Computed values

[DFT (r2SCAN)] LaAuZn2Ge (I4mm), (100) surface, 8.5 Å film: electron work function = 3.48 eV
[r2SCAN+SOC] Hf₂ZnIn (No. 123), (110) surface, 8.5 Å thick: electron work function = 3.98 eV
[r2SCAN+rVV10] LaNiCu₂ (No. 160), (112̄0) surface, 4.1 Å thick: electron work function = 3.58 eV
[DFT (PBEsol)] TiTaSi, (100)-cut slab, thickness: approx. 11 Å, indexing: ordered cell, substitution: Hf for outermost Ti: electron work function = 4.13 eV
[hybrid DFT (HSE06)] Ti₄MoBi (No. 12), (110) surface, 12.9 Å thick: electron work function = 3.87 eV
[DFT (PBEsol)] TaNi₂Al₅ (No. 139), (100) surface, 7.9 Å thick: electron work function = 4.46 eV
[vdW-DF-C09] MgFe₆Ge₄, (0001)-cut slab, thickness: approx. 13 Å, indexing: ordered cell, substitution: Pb for outermost Ge: electron work function = 4.08 eV
[DFT (PBEsol)] U₂Co₂Sn (No. 127), (100) surface, 3.6 Å thick: electron work function = 3.01 eV
[hybrid DFT (HSE06)] LuSn₂ (No. 63), (001) surface, 6.4 Å thick: electron work function = 4.05 eV
[DFT (r2SCAN)] Ir2S3 (Pbcn), (010) surface, 6.0 Å film (remark: doubtful): electron work function = 5.41 eV
[DFT (PBEsol)] TiSnS₃Se (No. 44), (110) surface, 5.0 Å thick: electron work function = 5.08 eV
[DFT (r2SCAN)] MnAl₃ (No. 136), (100) surface, 12.4 Å thick: electron work function = 3.76 eV
[DFT (LDA)] PtTe5 (P2/m), (100) surface, 15.3 Å film: electron work function = 4.95 eV
[HSEsol] Y3Au2Zn (P4/mmm), (110) surface, 12.6 Å film: electron work function = 3.49 eV
[DFT (PBEsol)] TiMo2Ga2 (P4/mbm), (101) surface, 9.1 Å film (remark: doubtful: the cells may differ in a second way, such as a distortion that only some of them made, so their differences needn't come from the stated change): electron work function = 4.01 eV
[r2SCAN+rVV10] Ti2In5 (P4/mbm), (100) surface, 14.9 Å film: electron work function = 3.95 eV
[hybrid DFT (HSE06)] Fe₂Ge, (101̄0)-cut slab, film thickness ~11 Å (remark: doubtful): electron work function = 4.46 eV
[r2SCAN+rVV10] Sc₂Co₂Zn (No. 71), (100) surface, 9.8 Å thick: electron work function = 3.97 eV
[DFT (PBEsol)] L12 Pt3In (Pm-3m), (111) surface, 9.2 Å film: electron work function = 4.99 eV
[DFT (PBEsol)] MoIr2, (001) film, about 11 Å thick ({0001} on the underlying hexagonal axes), with Co for the outermost Ir: electron work function = 4.64 eV
[DFT (PBEsol)] WTi₂VC₄ (No. 12), (010) surface, 6.0 Å thick: electron work function = 4.22 eV
[MS1] NbMoS₂Se₂ (No. 12), isolated sheet, 2 monolayers: electron work function = 5.88 eV
[DFT (LDA)] CoPt (No. 129), (001) surface, 7.2 Å thick: electron work function = 5.63 eV
[N12] MgTiCuIn, (110)-cut slab, film thickness ~11 Å: electron work function = 3.71 eV
[DFT (PBEsol)] MgY₂Sc (No. 123), (110) surface, 5.0 Å thick: electron work function = 2.96 eV
[AM05] HfAuAl (No. 189), (101̄0) surface, 17.5 Å thick: electron work function = 3.55 eV
[DFT (r2SCAN)] Pt₂CuIn₄ (No. 166), (101̄1) surface, 3.7 Å thick: electron work function = 4.02 eV
[WC] CaAs₂ (No. 11), (010) surface, 7.5 Å thick: electron work function = 3.92 eV
[DFT (r2SCAN)] MgAg₃ZnGa (No. 11), (100) surface, 22.2 Å thick: electron work function = 4.14 eV
[DFT (r2SCAN)] CaScSe₂ (No. 166), (112̄0) surface, 3.9 Å thick: electron work function = 2.57 eV
[r2SCAN+SOC] Ni₃Cu (No. 123), (110) surface, 3.5 Å thick: electron work function = 4.91 eV
[hybrid DFT (HSE06)] HfZrGa₂ (No. 109), (110) surface, 8.1 Å thick: electron work function = 4.43 eV